CrWSi₄ (C2/m, no. 12) was studied in GGA-PBEsol, where its unit-cell edge length a equals 8.278 Å, its lattice parameter b equals 3.141 Å, its c-axis length equals 6.255 Å, its mass per unit volume equals 7.676 g/cm3, its average nearest-neighbor distance equals 2.524 Å and its average bond length from W to its 10 closest atoms equals 2.582 Å. Ni₇CoFe₈ (P2/m, no. 10) was studied in GGA-PBEsol, where its unit-cell edge length a equals 4.297 Å, its lattice parameter b equals 4.947 Å, its c-axis length equals 8.211 Å and its cell angle beta (conventional cell) equals 99.87 deg. Within r2SCAN meta-GGA, Zr incorporated on the Ti sublattice (3-fold site) in Ti₃C₂Ge MAX phase (5.56% Zr-doped) is found to have a unit-cell edge length a of 3.109 Å, a c-axis length of 17.89 Å, an avg. dopant–NN distance (3 neighbors) of 2.220 Å and a change in average atomic volume of 1.438 %. Within GGA-PBEsol, AuNiO2 (P-4m2) is found to have a unit-cell edge length a of 2.918 Å and a c-axis length of 11.08 Å. ZnSnSb2 (I-42d) was studied in r2SCAN meta-GGA, where its unit-cell edge length a equals 6.326 Å and its c-axis length equals 12.63 Å. Experimentally, it has a = 6.273, c = 12.546 Å (chalcopyrite, 298 K). CrMo₃N₄ (P6̄m2, no. 187) was studied in GGA-PBE (remark: doubtful), where its unit-cell edge length a equals 2.818 Å, its c-axis length equals 11.18 Å, its mass per unit volume equals 8.554 g/cm3, its average nearest-neighbor distance equals 2.115 Å and its minimum atomic pair distance r_min equals 2.059 Å. Ge incorporated on the Sn sublattice (site 1 of 2) in SnCuNi₂ (Amm2, no. 38) (1 out of 8) was studied in GGA-PBE, where its unit-cell edge length a equals 4.280 Å, its lattice parameter b equals 5.328 Å, its c-axis length equals 9.313 Å, its avg. dopant–NN distance (12 neighbors) equals 2.610 Å and its change in average atomic volume equals -1.395 %. N incorporated on the O sublattice in NiCO₃ (R3̄c, no. 167) (8.33% N-doped) was studied in GGA-PBE (remark: not the ground state), where its unit-cell edge length a equals 4.616 Å, its c-axis length equals 14.80 Å, its average distance from the dopant site to its nearest neighbor equals 1.309 Å and its change in average atomic volume equals -1.549 %. Pd incorporated on the Cu sublattice in Al₄Cu₂NiRu (Cmmm, no. 65) (25% Pd-doped) was studied in GGA-PBE, where its unit-cell edge length a equals 5.816 Å, its lattice parameter b equals 8.556 Å, its c-axis length equals 4.250 Å, its avg. dopant–NN distance (14 neighbors) equals 2.759 Å and its change in average atomic volume equals 1.237 %. Within rev-vdW-DF2, WNbS₄ (Cm, no. 8) is found to have a unit-cell edge length a of 12.18 Å, a lattice parameter b of 3.251 Å, a c-axis length of 5.647 Å, a mass per unit volume of 6.094 g/cm3, an average nearest-neighbor distance of 2.427 Å and a cell angle beta (conventional cell) of 99.02 deg. Within GGA-PBEsol, Nb₂Ta₂C₃ (Cm, no. 8) is found to have a unit-cell edge length a of 5.387 Å, a lattice parameter b of 3.110 Å, a c-axis length of 10.33 Å, a mass per unit volume of 11.38 g/cm3, an average nearest-neighbor distance of 2.182 Å and an average bond length from Nb to its 3 closest atoms of 2.183 Å. Within r2SCAN meta-GGA, Co₇Rh₃ (P3m1, no. 156) is found to have a unit-cell edge length a of 2.588 Å and a c-axis length of 20.49 Å. ordered In₀.₅Ga₀.₅S₀.₇₅Se₀.₂₅ (Pm, no. 6) was studied in GGA-PBEsol, where its unit-cell edge length a equals 4.437 Å, its lattice parameter b equals 3.824 Å, its c-axis length equals 10.29 Å, its mass per unit volume equals 5.176 g/cm3, its average nearest-neighbor distance equals 2.446 Å and its cell angle beta (conventional cell) equals 90.42 deg. Within PBE+D3(BJ), As incorporated on the Se sublattice (site 2 of 2) in ordered InTe₀.₂₅Se₀.₅S₀.₂₅ (P3m1, no. 156) (12.5% As-doped) is found to have a unit-cell edge length a of 4.077 Å, a c-axis length of 16.59 Å, an avg. dopant–NN distance (3 neighbors) of 2.606 Å and a change in average atomic volume of 0.071 %. Cu₆SeS₅ (P3m1, no. 156) was studied in GGA-PBE, where its unit-cell edge length a equals 3.831 Å and its c-axis length equals 16.73 Å. ordered Sr₀.₂₅Ca₀.₇₅Mg₂ (P3m1, no. 156) was studied in GGA-PBE, where its unit-cell edge length a equals 6.322 Å and its c-axis length equals 10.07 Å. P incorporated on the Si sublattice (site 4 of 5) in CGeSi₁₄ (P4̄2m, no. 111) (1 out of 28) was studied in GGA-PBE, where its unit-cell edge length a equals 5.372 Å, its c-axis length equals 10.52 Å, its average distance from the dopant site to its nearest neighbor equals 1.980 Å and its change in average atomic volume equals -0.556 %. Within GGA-PBE, Cl substituting for O (site 2 of 2) in Al2CO (Ima2) (1 in 8) is found to have a unit-cell edge length a of 6.493 Å, a lattice parameter b of 6.459 Å, a c-axis length of 9.275 Å, an avg. dopant–NN distance (4 neighbors) of 2.405 Å and a change in average atomic volume of 4.751 %. B incorporated on the N sublattice (site 1 of 3) in ordered Zr₀.₂Ti₀.₈N (R3̄m, no. 166) (1 out of 20) was studied in r2SCAN meta-GGA, where its unit-cell edge length a equals 3.053 Å, its c-axis length equals 37.46 Å, its avg. dopant–NN distance (6 neighbors) equals 2.148 Å and its change in average atomic volume equals 0.847 %. Within PBE+D3(BJ), a substitutional As impurity in trigonal Te (1 out of 27) (remark: doubtful: the k-mesh, or the interpolation on it, may be too coarse) is found to have a unit-cell edge length a of 4.391 Å, a c-axis length of 5.732 Å and a change in average atomic volume of -2.077 %. Within GGA-PBEsol, W₂Al (Fmmm, no. 69) is found to have a unit-cell edge length a of 3.152 Å, a lattice parameter b of 4.476 Å, a c-axis length of 13.05 Å, a mass per unit volume of 14.24 g/cm3, an average nearest-neighbor distance of 2.679 Å and a minimum atomic pair distance r_min of 2.679 Å. Within r2SCAN meta-GGA, N incorporated on the As sublattice in ordered InAs₀.₂₅P₀.₇₅ (P4̄3m, no. 215) (1 out of 4) is found to have a unit-cell edge length a of 5.880 Å, an avg. dopant–NN distance (4 neighbors) of 2.236 Å and a change in average atomic volume of -3.653 %. Si3GeSn2 (Imm2) was studied in GGA-PBEsol, where its unit-cell edge length a equals 4.109 Å, its lattice parameter b equals 4.125 Å and its c-axis length equals 17.59 Å. Ni₂MnCl₆ (C2/m, no. 12) was studied in rev-vdW-DF2, where its unit-cell edge length a equals 11.63 Å, its lattice parameter b equals 3.511 Å, its c-axis length equals 9.920 Å, its mass per unit volume equals 3.485 g/cm3, its average nearest-neighbor distance equals 2.403 Å and its cell angle beta (conventional cell) equals 115.1 deg. Ge incorporated on the As sublattice (site 1 of 6) in ordered Ga₀.₈₇₅Al₀.₁₂₅As (Pm, no. 6) (1 out of 16) was studied in r2SCAN meta-GGA, where its unit-cell edge length a equals 6.611 Å, its lattice parameter b equals 7.963 Å, its c-axis length equals 6.927 Å, its avg. dopant–NN distance (4 neighbors) equals 2.421 Å and its change in average atomic volume equals 0.107 %. Within r²SCAN+D3(BJ), Bi incorporated on the Ta sublattice in WTaS₄ (P6̄m2, no. 187) (1 out of 4) is found to have a unit-cell edge length a of 3.309 Å, a c-axis length of 12.33 Å, an avg. dopant–NN distance (6 neighbors) of 2.656 Å and a change in average atomic volume of 4.205 %. Within GGA-PBEsol, Al₄NiPt₂Co (Amm2, no. 38) (+1.5% biaxial strain in the (001) plane, indexed on the ordered cell) is found to have a unit-cell edge length a of 4.331 Å, a lattice parameter b of 5.698 Å and a c-axis length of 8.553 Å. Within r2SCAN meta-GGA, zinc-blende BeS (F4̄3m, no. 216) is found to have a unit-cell edge length a of 4.869 Å. In the lab, BeS (F-43m) shows a = 4.855 Å (zincblende (B3)). Within GGA-PBEsol, AlGa₂PAs₂ (I4̄m2, no. 119) is found to have a unit-cell edge length a of 3.954 Å and a c-axis length of 16.78 Å. InLi₄Na₂Sb (R3̄m, no. 166) was studied in GGA-PBEsol, where its unit-cell edge length a equals 4.808 Å and its c-axis length equals 24.21 Å. Within r2SCAN meta-GGA, InGa3As3Sb (Cm) is found to have a unit-cell edge length a of 13.84 Å, a lattice parameter b of 4.164 Å, a c-axis length of 7.219 Å, a mass per unit volume of 5.435 g/cm3, an average nearest-neighbor distance of 2.495 Å and a cell angle beta (conventional cell) of 99.98 deg. Within PBE+D3(BJ), Au incorporated on the Cu sublattice in tolbachite (CuCl₂) (25% Au-doped) is found to have a unit-cell edge length a of 7.116 Å, a lattice parameter b of 3.361 Å, a c-axis length of 6.723 Å, an avg. dopant–NN distance (4 neighbors) of 2.363 Å and a change in average atomic volume of 4.971 %.